Calculated properties

Formula  Space group  Case  experimental value  Functional  Remark  Result
hcp zinc metal  -  -  -  DFT-PBEsol  -  wavenumber of the lowest-lying optical phonon at the Brillouin zone centre (negative if imaginary) 81.41 cm^-1
wurtzite carborundum  -  +3% equibiaxial strain in (0001), other strain components zero  unstrained SiC (cubic, F-43m): smallest direct gap 6.0 eV (300 K)  PBEsol+D3(BJ)  -  calculated minimum vertical band gap 3.480 eV
MoRu$_{2}$Al  Fm$\bar{3}$m, No. 225  -  -  PET-OMAD-S (machine-learned potential)  -  Voigt–Reuss–Hill shear modulus 88.17 GPa; polycrystalline Young's modulus (Hill) 236.9 GPa; elastic tensor component C$_{11}$ 321.1 GPa; elastic tensor component C$_{12}$ 217.0 GPa; elastic tensor component C$_{44}$ 125.5 GPa; Poisson's ratio ν$_{H}$ in the Hill approximation 0.343
Mg3ZnO4  Pm-3m  -  -  DFT-PBE  doubtful: it includes the strain energy of another functional's geometry  energy relative to the composition-weighted average of MgO and ZnO in their Fm$\bar{3}$m forms -11.70 meV atom⁻¹